## InB2P2As in P3m1
r2SCAN+SOC results
remark: doubtful: it includes the strain energy of another functional's geometry
energy of formation: 0.05 eV/atom

## LiRuO$_3$ in No. 11
LDA results
remark: doubtful: it includes the strain energy of another functional's geometry
energy of formation: -1.57 eV/atom

## BaCu$_2$SnS$_4$ in No. 152
r²SCAN results
energy of formation: -0.99 eV/atom

## Hf$_2$Ni$_4$ZnAl in No. 164
HSE06 results
remark: doubtful: it includes the strain energy of another functional's geometry
energy of formation: -0.53 eV/atom

## ThZrTiO6 in Cm
mBEEF results
remark: doubtful: it includes the strain energy of another functional's geometry
energy of formation: -3.73 eV/atom

## VMoNbS$_6$ in No. 8
r2SCAN+D3(BJ) results
energy of formation: -1.14 eV/atom

## Co$_3$NiB$_4$ in No. 6
rev-vdW-DF2 results
remark: doubtful: it includes the strain energy of another functional's geometry
energy of formation: -0.38 eV/atom

## Al2PAs in R-3m
LDA results
remark: doubtful: it includes the strain energy of another functional's geometry
energy of formation: -0.33 eV/atom